{"formula": "orthorhombic LiEu₃SiO₄Cl₃", "sg": "Pmna", "xc": "r2SCAN+U", "magnetic Curie temperature [K]": 3.4, "T_MFA [K]": 5.0, "paramagnetic Curie temperature θp [K]": 4.9, "bandwidth of the spin-wave dispersion [meV]": 0.68, "spin-wave exchange stiffness D [meV Å²]": 0.95, "exchange stiffness constant [pJ/m]": 0.04}
{"formula": "monoclinic Sc₂Pt₂Zn₃", "sg": "C2/m", "xc": "r2SCAN", "principal EFG component Vzz at the Pt site [×10²¹ V/m²]": 16.3, "platinum electric field gradient (EFG) asymmetry parameter": 0.05}